First-principles data

Q: What does HSE give for Al substituting for Co (site 6 of 8) in Ru2Co4Cu (space group P3m1) (12.5% Al) (remark: doubtful: the cell isn't fully relaxed)?
A: The electronic density of states near the Fermi level (within about 0.4 eV) is 0.381 states/eV per atom, the near-E_F spin polarization is -6.54 %, the net spin magnetic moment per cell is 13.94 μB and the largest atomic spin magnetic moment is 2.208 μB.

Q: What does TM give for substitutional Pb on the In site (Pb(In)) (11-fold site) in hexagonal BaAu4In6 (space group P-6m2, no. 187) (1 in every 18 substituted) (remark: doubtful)?
A: The electronic density of states near the Fermi level (within about 0.4 eV) is 0.395 states/eV per atom.

Task: estimate the r2SCAN+SOC result for substitutional Mo on the Ta site (Mo(Ta)) (15-fold site) in orthorhombic Ta3GaC (space group Cmcm, no. 63) (1 in every 18 substituted).
Answer: electronic density of states near the Fermi level (within about 0.4 eV) 0.344 states/eV per atom

Q: What does r²SCAN give for hexagonal Zr5Pb3Te (space group P63/mcm, no. 193)?
A: The electronic density of states near the Fermi level (within about 0.4 eV) is 0.469 states/eV per atom.

Q: What does HSE03 give for a neutral C-on-N antisite (site 1 of 3) in ZrNb3CN3 (space group P3m1) (32-atom cell)?
A: The electronic density of states near the Fermi level (within about 0.4 eV) is 0.338 states/eV per atom.

Task: estimate the rev-vdW-DF2 result for a neutral Pt vacancy (next to 3 S and 3 Se) in TaPt2SSe5 (space group P3m1) (36-atom cell).
Answer: electronic density of states near the Fermi level (within about 0.4 eV) 0.466 states/eV per atom

Q: What does HSE give for tetragonal Ba2Pt3AgSn4 (space group P-4m2, no. 115)?
A: The electronic density of states near the Fermi level (within about 0.4 eV) is 0.400 states/eV per atom.

Q: What does GGA-PBEsol give for substitutional Ti on the Y site (Ti(Y)) (3-fold site) in orthorhombic Y5Ir2Pb (space group Fmmm, no. 69) (1 in every 20 substituted)?
A: The electronic density of states near the Fermi level (within about 0.4 eV) is 0.965 states/eV per atom.